DFT results

Calculations on L11 CuPt [#166] (+2% strain along the [0001] axis, no transverse cell relaxation) with PET-OMat-S (machine-learned potential) yield a ΔE vs. the undeformed cell of 4.811 meV/atom and a uniaxial tensile stress (negative in compression) of 5.451 GPa.
With GGA-PBEsol, we obtain for Hg₂SeTe [#156] (+1.2% uniaxial deformation along [112̄0]) a ΔE vs. the undeformed cell of 0.442 meV/atom and a uniaxial tensile stress (negative in compression) of 0.377 GPa.
Calculations on Fe₄NiMgO₈ [#160] (biaxial ε_∥ = -1.6%, (0001) plane) with MACE-MPA-0 (machine-learned potential) (remark: not the ground state) yield a ΔE vs. the undeformed cell of 5.446 meV/atom and an average in-plane stress (σ_xx + σ_yy)/2 (tensile > 0) of -4.870 GPa.
Calculations on Al₂PAs [#115] (+3% [001]/[110] shear strain) with GGA-PBE yield a ΔE vs. the undeformed cell of 3.460 meV/atom and a stress in shear of 1.668 GPa.
With PET-MAD-S 1.6 (machine-learned potential), we obtain for Ga₆P₂AsSb₃ [#156] (+1.5% [0001]/[112̄0] shear strain) a ΔE vs. the undeformed cell of 0.561 meV/atom and a stress in shear of 0.494 GPa.
Calculations on Ti₂HfSr₃O₉ [#123] (-2.4% uniaxial deformation along [001]) with SevenNet-0 (machine-learned potential) yield a ΔE vs. the undeformed cell of 6.862 meV/atom and a uniaxial tensile stress (negative in compression) of -7.322 GPa.
With MACE-MPA-0 (machine-learned potential), we obtain for VZr₂HfN₄ [#99] (+2% biaxial strain parallel to (001), zero out-of-plane strain) a ΔE vs. the undeformed cell of 15.84 meV/atom and an average in-plane stress (σ_xx + σ_yy)/2 (tensile > 0) of 10.46 GPa.
Calculations on NiMgO₂ [#12] (+1.5% biaxial strain parallel to (001), zero out-of-plane strain) with PET-OMat-S (machine-learned potential) yield a ΔE vs. the undeformed cell of 5.294 meV/atom and an average in-plane stress (σ_xx + σ_yy)/2 (tensile > 0) of 5.807 GPa.
Calculations on rutile (TiO₂) (+3% biaxial strain parallel to (110), zero out-of-plane strain) with GFN1-xTB (tight binding) yield a ΔE vs. the undeformed cell of 18.85 meV/atom and an average in-plane stress (σ_xx + σ_yy)/2 (tensile > 0) of 10.07 GPa.
Calculations on Bi₂Mg₂Ca [#164] (biaxial ε_∥ = +1%, (0001) plane) with PET-OMAD-S (machine-learned potential) yield a ΔE vs. the undeformed cell of 1.405 meV/atom and an average in-plane stress (σ_xx + σ_yy)/2 (tensile > 0) of 0.759 GPa.
Calculations on NbTa₅N₆ [#8] (-3% uniaxial deformation along [010]) with PET-OMat-S (machine-learned potential) yield a ΔE vs. the undeformed cell of 19.18 meV/atom and a uniaxial tensile stress (negative in compression) of -17.74 GPa.
Calculations on Zn₂Ta [#65] (-0.8% uniaxial deformation along [001]) with PET-OMat-S (machine-learned potential) yield a ΔE vs. the undeformed cell of 0.485 meV/atom and a uniaxial tensile stress (negative in compression) of -1.180 GPa.
Calculations on InGaAs2 [P3m1] (-0.5% biaxial strain in the (0001) plane) with GGA-PBEsol yield a ΔE vs. the undeformed cell of 0.522 meV/atom and an average in-plane stress (σ_xx + σ_yy)/2 (tensile > 0) of -0.659 GPa.
Calculations on Zn₃MgS₂Se₂ [#156] (-0.75% uniaxial deformation along [0001]) with MACE-MPA-0 (machine-learned potential) yield a ΔE vs. the undeformed cell of 0.372 meV/atom and a uniaxial tensile stress (negative in compression) of -0.695 GPa.
Calculations on Sb4OSe4Te [Cm] (-1% biaxial strain in the (100) plane) with PBE+D3(BJ) yield a ΔE vs. the undeformed cell of 1.388 meV/atom and an average in-plane stress (σ_xx + σ_yy)/2 (tensile > 0) of -0.838 GPa.
With PET-MAD-S 1.6 (machine-learned potential), we obtain for an atomically thin sheet of W₃NbS₈ (uniaxially strained by +2.4% along a shortest lattice vector) a ΔE vs. the undeformed cell of 6.632 meV/atom and a uniaxial stress (tension positive) of 2.746 N/m.
Calculations on berthierite (FeSb₂S₄) [#62] (biaxial ε_∥ = +2.4%, (001) plane) with r²SCAN yield a ΔE vs. the undeformed cell of 7.860 meV/atom and an average in-plane stress (σ_xx + σ_yy)/2 (tensile > 0) of 2.530 GPa.
With GGA-PBEsol, we obtain for NbYO₄ [#119] (-1% uniaxial deformation along [110]) a ΔE vs. the undeformed cell of 0.520 meV/atom and a uniaxial tensile stress (negative in compression) of -1.075 GPa.
Calculations on La₂ZnO₄ [#139] (+2.25% [110]/[001] shear strain) with MACE-MPA-0+D3(BJ) (machine-learned potential) yield a ΔE vs. the undeformed cell of 1.075 meV/atom and a stress in shear of 1.144 GPa.
With GGA-PBEsol, we obtain for TiZrBa₂O₆ [#123] (biaxial ε_∥ = +1%, (100) plane) a ΔE vs. the undeformed cell of 2.743 meV/atom and an average in-plane stress (σ_xx + σ_yy)/2 (tensile > 0) of 3.380 GPa.
With PET-OMat-S (machine-learned potential), we obtain for Si₈C₅Ge₃ [#8] (-1.2% uniaxial deformation along [001]) a ΔE vs. the undeformed cell of 1.318 meV/atom and a uniaxial tensile stress (negative in compression) of -2.556 GPa.
With GGA-PBEsol, we obtain for MoW [#25] (-2.4% uniaxial deformation along [010]) (remark: doubtful) a ΔE vs. the undeformed cell of 9.467 meV/atom.
Calculations on AlGaAu [#216] (biaxial ε_∥ = +4.5%, (001) plane) with SevenNet-0 (machine-learned potential) yield a ΔE vs. the undeformed cell of 10.55 meV/atom and an average in-plane stress (σ_xx + σ_yy)/2 (tensile > 0) of 2.318 GPa.
Calculations on HfCaRb₂Se₄ [#12] (+3.6% strain along the [100] axis, no transverse cell relaxation) with GGA-PBE yield a ΔE vs. the undeformed cell of 6.902 meV/atom and a uniaxial tensile stress (negative in compression) of 2.092 GPa.
Calculations on SnVO₄ [#65] (+1.2% [100]/[001] shear strain) with PET-OMat-S (machine-learned potential) yield a ΔE vs. the undeformed cell of 0.598 meV/atom and a stress in shear of 1.394 GPa.
With GGA-PBE, we obtain for Mg2HfSiO6 [R3] (-1.2% uniaxial strain along [0001]) a ΔE vs. the undeformed cell of 1.102 meV/atom and a uniaxial tensile stress (negative in compression) of -2.538 GPa.
Calculations on rock-salt SrO [Fm-3m] (+2% uniaxial strain along [001], other dimensions held) with CHGNet 0.3.0 (machine-learned potential) yield a ΔE vs. the undeformed cell of 2.365 meV/atom and a uniaxial tensile stress (negative in compression) of 2.264 GPa.
With GGA-PBEsol, we obtain for 27R-SiC [#160] (+1.2% uniaxial deformation along [11̄00]) a ΔE vs. the undeformed cell of 2.054 meV/atom and a uniaxial tensile stress (negative in compression) of 5.522 GPa.
With PET-OMat-S+D3(BJ) (machine-learned potential), we obtain for MoWS₃Te [#156] (+0.75% [11̄00]/[0001] shear strain) a ΔE vs. the undeformed cell of 0.059 meV/atom and a stress in shear of 0.125 GPa.
Calculations on Ga₂InAlSb₄ [#6] (+1.6% biaxial strain parallel to (001), zero out-of-plane strain) with PET-OMAD-S (machine-learned potential) yield a ΔE vs. the undeformed cell of 5.224 meV/atom and an average in-plane stress (σ_xx + σ_yy)/2 (tensile > 0) of 1.667 GPa.
With Stillinger-Weber (force field), we obtain for ZnCd₂STe₂ [#44] (biaxial ε_∥ = -2%, (001) plane) a ΔE vs. the undeformed cell of 4.788 meV/atom and an average in-plane stress (σ_xx + σ_yy)/2 (tensile > 0) of -1.359 GPa.
With LDA, we obtain for HfZrO4 [P-4m2] (+1.5% biaxial strain in the (001) plane) a ΔE vs. the undeformed cell of 8.759 meV/atom and an average in-plane stress (σ_xx + σ_yy)/2 (tensile > 0) of 8.967 GPa.